DFT results

r²SCAN run on SnPbGe4S2Te4 (Cm), +3% biaxial strain in the (001) plane, other dimensions held finished: computed smallest direct gap = 0.902 eV
HISS run on Cd₂PbRb₂Te₄ (C2/m) finished: computed smallest direct gap = 2.254 eV, hole mass (harmonic mean over directions) = 0.744 m_e
HSE06 run on Al3PAsSb (Cm), at 0.5 GPa finished: computed smallest direct gap = 1.474 eV
DD-RSH-CAM+SOC run on ZrHf₃O₈ (C2/m) finished: computed smallest direct gap = 6.779 eV